Calculated properties

[r²SCAN+rVV10] clean InN(10-10), reaction SiH2Cl2(g) → SiH2Cl* + Cl* (dissociative adsorption; SiH2Cl goes to the N atom and Cl to the In atom) at two bonded surface atoms (bare In and bare N), 1.61 nm² cell: ZPE(product) − ZPE(separated reactants) = 0.03 eV
[HSE06-D3(BJ)//r²SCAN+rVV10] β-ZrF4(100) slab with one ZrF4 unit added, ligand transfer F* + BCl3 → Cl* + BFCl2, which hands Cl to the added Zr atom (originally bonded to 6 F), 1.54 nm² supercell (remark: r2SCAN+rVV10 missed its lab check on barriers): activation barrier relative to the adsorbed state = 0.07 eV, saddle-point energy relative to the separated reactants = -0.28 eV, reverse barrier (from the adsorbed state) = 0.35 eV
[r²SCAN+rVV10] α-cristobalite SiO2(101) surface with 4.9 single silanol groups per nm², band of the bend of OH bonded to Si (mixed with the rock of CH3 bonded to Si; Si-O stretch of OH bonded to Si; 2 modes per cell) at the reacting site after the step O-H* + SiMe3(NMe2) → O-SiMe3* + HNMe2, 1.6 nm² surface cell (remark: such values missed their lab check in r2SCAN+rVV10; the product may have lower forms): minimum harmonic wavenumber among the band's modes = 881 cm-1, highest harmonic normal-mode frequency within the band = 899 cm-1, harmonic infrared absorption frequency for surface-normal polarisation = 898 cm-1, harmonic wavenumber ν̃ probed by an in-plane electric field = 888 cm-1
[HSE06 on r²SCAN geometries] amorphous In-Zn oxide (In:Zn = 1:5), Zn atom (bonded to 4 O; 3.66 Å from the defect) at interstitial H (charge -1; as H on metal; nearest metals Zn at 1.6 Å, Zn at 1.7 Å, Zn at 2.9 Å, Zn at 3.2 Å and Zn at 3.2 Å) (remark: such values missed their lab check; a learned potential made the glass; usually not the lowest form at this charge; includes a lasting rearrangement of the glass): ⁶⁷Zn NMR quadrupolar coupling parameter C_Q = 16.9 MHz
[LAK on r²SCAN geometries] amorphous In-Zn-O with In:Zn = 1:3, O atom (bonded to 2 In and 2 Zn; 3.73 Å from the defect) at interstitial H (charge -1; as H on metal; nearest metals Zn at 1.6 Å, Zn at 2.4 Å, Zn at 2.4 Å, Zn at 2.7 Å and Zn at 3.2 Å) (remark: such values missed their lab check; a learned potential made the glass; usually not the lowest form at this charge; includes a lasting rearrangement of the glass): ¹⁷O quadrupolar coupling constant C_Q = -2.30 MHz
[PBEsol ΔSCF on r²SCAN+rVV10 geometries] hydroxylated anatase TiO2(001), with 4.7 terminal OH per nm², F atom (in F2HOTi; bonded to Ti; accepting an H bond from O; one of 2 alike) of the adsorbed product of the step O-TiF3* + H2O → O-TiF2(OH)* + HF (earlier: TiF4 binds at O-H and loses F as HF), coverage 0.78 per nm² (remark: not checked against measurements; the real surface's full reconstruction is left out; the product may have lower forms): F 1s BE shift (reference: F attached to Ti in TiF4 vapor) = -2.80 eV
[rev-vdW-DF2] MoH2Cp2 adsorbed on Mo(321) precovered with 1.8 (Cp) per nm², supercell area of 1.67 nm² (remark: an adsorbate's ring lies on the surface, and has nearly left its metal; an adsorbed state may be short-lived; it may split as it lands): total net Bader charge summed over the adsorbate atoms = -1.69 e, work function change upon adsorption, ΔΦ = -0.32 eV, upper end of the adsorbate's harmonic vibrational spectrum = 3163 cm-1
[r²SCAN+rVV10 on rescaled r²SCAN geometries] Ni2Al3 (space group P-3m1), interstitial N, another low site, N next to 4 Al, host Ni displaced off the lattice sites, 1.32 Å from the nearest ideal Ni site (remark: not checked against measurements; the lowest interstitial has a host atom off its site, which may take a high barrier to reach): site energy relative to the r2SCAN minimum, N surrounded by 4 Al with displaced host Ni, ZPE-uncorrected = 0.03 eV
[hybrid DFT (HSE06)] tetragonal (P42/nmc) Hf0.5Zr0.5O2 with Ca on 3.12% of the cation sites, compensating vacancies on 1.56% of the O sites and uncompensated vacancies on 1.56% of the O sites, stress-free, one quasi-random Zr16Hf15CaO62 cell (remark: not checked against measurements): calculated Eg (counting any defect levels) = 2.3 eV
[HISS] sulfur substituting for silicon with added hydrogen close to the interface between Si3N4 and Si(001), 3.3 Å on the silicon side of interface no. 1 (remark: one site in one model; not checked against measurements): passivation energy relative to H2 molecules (negative if exothermic) with the Fermi level at Si midgap = -0.09 eV
[BEEF-vdW on rescaled rev-vdW-DF2 geometries] stepped Rh(211) with one Rh atom at a depth of 0.7 Å replaced by Nb (remark: the same calculation in rev-vdW-DF2 missed its lab check on pure metals): Nb-for-Rh substitution energy vs. solid niobium and rhodium = -1.68 eV, energy of the impurity at this site relative to the same kind of site 4.5 Å deep (negative means more stable here) = -0.01 eV
[HISS] interstitial H atom close to the interface of amorphous SiO2 with single-layer MoS2, 5.1 Å from interface 2 in a-SiO2, bonded to 1 O for q = +1 and to 1 Si for q = -1 (remark: one site in one model; shallow levels aren't counted; its depth differs with its charge): equilibrium charge state at EF = E_VBM of monolayer MoS2 = 1 e, net charge of the most stable defect state when the Fermi level is aligned with the CBM of the MoS2 monolayer = -1 e